Calculated properties

FMg2ScSe3 (P-6m2), -3% (0001) biaxial strain; GGA-PBEsol (remark: without LO-TO splitting); maximum zone-center phonon frequency (no LO-TO splitting) 390 1/cm
TaWMo3As5 (P3m1); PET-OMAD-S (machine-learned potential); incompressibility 188 GPa
Pb7SSe3Te3 (Cm); GFN1-xTB (tight binding); frequency of the lowest Γ-point optical mode (negative values denote imaginary frequencies) -157.6 1/cm
aktashite (As4Cu6Hg3S12), under uniaxial strain of -1% in the [0001] direction; HSEsol; calculated minimum direct band gap 1.297 eV